{"compound": "Sr2Zn3GaGe4", "space_group": "P-4m2", "method": "DFT (r2SCAN)", "electronic density of states at the Fermi level N(E_F) [per eV per atom]": 0.16}
{"compound": "SrBeAsH", "space_group": "P3m1", "method": "DFT (r2SCAN)", "volume per atom [Å³ per atom]": 16}